crystal; space group; functional; result
ordered Hf0.5Zr0.5O2; I41/a, #88; DFT (PBE); mean electron effective mass 0.86 m_e
ordered Ta0.5Nb0.5N; Imm2, #44; DFT-LDA; calculated band gap 0.4 eV